DFT results

Q: What does r2SCAN meta-GGA give for Sr₃Ge₅ [P6̄2m]?
A: The reflectance dip wavelength is 740 nm and the dip reflectance is 38 %.